DFT results

1. Bi3SbSSeTe4 in Cm: SevenNet-0+D3(BJ) (machine-learned potential) (remark: doubtful: the cell and its end members may not have kept one structure) mixing energy relative to Sb$_4$SSeTe$_4$ and Bi$_4$SSeTe$_4$ in the Cm structure 6.623 meV atom⁻¹